First-principles data

At the MS-B86bl level, W3VC2N2 (R-3m) shows an electronic density of states near the Fermi level (within about 0.2 eV) of 0.597 states/eV per atom.